Calculated properties

Q: What does optB88-vdW//r2SCAN+rVV10 give for the reaction O-H* + Zr(NMe2)4 → O-Zr(NMe2)3* + HNMe2 (Zr(NMe2)4 = tetrakis(dimethylamido)zirconium) on TiN(111) with a full monolayer of O at the next-layer N lattice sites and 1/3 ML H bonded to O (surface cell area 0.93 nm²) (remark: not checked against measurements)?
A: The reaction energy from the separated reactants to the separated products is -2.04 eV.

Task: estimate the HSE06 on r2SCAN geometries result for an O atom (bonded to 3 In; 2.92 Å from the defect) at an O vacancy (charge +2; the missing O was bonded to 3 In; nearest metals In at 2.3 Å, In at 2.5 Å, In at 2.7 Å, In at 3.2 Å and Ga at 3.5 Å) in a-InGaZnO4 cooled at a rate of 270 × 10¹² K/s (remark: such values missed their lab check; a learned potential made the glass).
Answer: oxygen-17 quadrupolar coupling C_Q 5.35 MHz

Q: What does RPBE//r2SCAN+rVV10 give for the etch step *Ti + *OH + HF(g) → *Ti-F + H2O(g) (HF turning OH into H2O; once the site has reacted with 1 HF) on bare TiO2 anatase (001) (1.28 nm² supercell) (remark: not checked against measurements)?
A: The reaction energy from the separated reactants to the separated products is 0.02 eV and the minimum ΔE_rxn over the sites sampled (separated reactants → separated products) is -0.36 eV.

Task: estimate the rev-vdW-DF2//r2SCAN+rVV10 result for the reaction [C2H3O2]* + MoO2Cl2 → Cl* + [C2H3O2]MoO2Cl at a full inhibitor layer of acetic acid (bound by AcOH + OH* → C2H3O2* + H2O; 3.4 per nm²), less one molecule per cell, on amorphous SiO2 with 4.1 OH per nm² (1.45 nm² cell) (remark: not checked against measurements; one patch of a glass that a learned potential made; the slab has a lower form).
Answer: transition-state energy relative to the separated reactants 0.81 eV, transition-state energy relative to the adsorbed state 1.44 eV, reaction energy to the adsorbed products, relative to the separated reactants -0.56 eV and reaction energy from the separated reactants to the separated products 0.28 eV

Q: What does r2SCAN-D4/SMD//B3LYP-D4 with no outer waters give for the reaction of [Ga(H2O)6]³⁺ with C3H3N2⁻ in water to give [Ga(C3H4N2)(OH)(H2O)4]²⁺ and H2O (ligand, in any protonation state: imidazole) (remark: the same calculation in ωB97M-V/SMD missed its lab check; the method's mean absolute error on like measurements is 8.8 log units)?
A: The common logarithm of the equilibrium binding constant at 25 °C is 27.1.

Q: What does rev-vdW-DF2 give for an adlayer of CH3O on Mo/N-terminated β-Mo2N(001) (1.08 nm² cell)?
A: The electron work function at a surface coverage of 5.6 nm⁻² is 3.27 eV, the adsorbate Bader charge, averaged over the adlayer, at 5.6 adsorbates/nm² is -0.62 e, the electron work function at a surface coverage of 7.4 nm⁻² is 3.36 eV, the adsorbate Bader charge, averaged over the adlayer, at 7.4 adsorbates/nm² is -0.57 e, the electron work function at a surface coverage of 8.3 nm⁻² is 3.31 eV and the adsorbate Bader charge, averaged over the adlayer, at 8.3 adsorbates/nm² is -0.56 e.

Task: estimate the RPBE on r2SCAN+rVV10 geometries result for a shorted capacitor of tetragonal (P4mm) PbTiO3 (001) between Ag(001) electrodes (17 cation planes thick, ending in PbO, fcc Ag strained to fit the film, abrupt single-domain model) (remark: not checked against measurements; the electrode is strained by up to 5.0%; sensitive to the k-mesh; a band edge is near the Fermi level in r2SCAN+rVV10, so carriers may spill into the film).
Answer: electric field across the film thickness (negative when opposing the polarisation) -4.2 MV/cm

Q: What does CCSD(T)//ωB97X-D3(BJ) give for the gas-phase dissociative ionization e⁻ + Au(PMe3) → Au⁺ + PMe3 + 2 e⁻ (remark: not checked against measurements)?
A: The 0 K thermochemical threshold energy is 10.55 eV.